Zr2N (space group I41/amd); WC; electronic DOS in a window of about ±0.2 eV centered on the Fermi energy: 0.407 states/eV per atom